Simulation summary

| Compound | Theory | Remark | ΔrE for separately adsorbed species [eV] |
|---|---|---|---|
| the reaction HI* + O* → OH* + I* on Mo(110) | RPBE//rev-vdW-DF2 | not checked against measurements | -1.26 |
| c-[C(C(CH)(CH₂))CCHC(CH₃)CHCH]* → c-[C(C(CH)(CH₂))CCHC(CH₂)CHCH]* + H* on Ru(101̄5) | RPBE//rev-vdW-DF2 | not checked against measurements | -0.27 |